{"formula": "wurtzite GaN", "sg": "P63mc", "case": "Cd on Ga's site next to interstitial F, charge -1, spin 1/2, about C1 symmetry, nucleus: Ga with 4 N at 1.94 to 1.96 Å, 1.96 Å from the atom with the most spin", "xc": "PBEsol on HSE06 geometries", "CQ(⁶⁹Ga) [MHz]": 14.5, "N↑ − N↓ in the atom's Voronoi cell [electrons]": -0.003}
{"formula": "β-gallia", "sg": "C2/m", "case": "lithium–silicon complex (LiGa–SiGa), charge +1, spin 1, on the Ga site with 4 O at a mean 1.84 Å and the Ga site with 4 O at a mean 1.84 Å, about C1 symmetry, nucleus: Ga with 4 O at 1.82 to 1.90 Å, 3.52 Å from the atom with the most spin", "xc": "DD-PBE0 on HSE06 geometries", "CQ(⁶⁹Ga) [MHz]": -24.5, "N↑ − N↓ in the atom's Voronoi cell [electrons]": -0.006}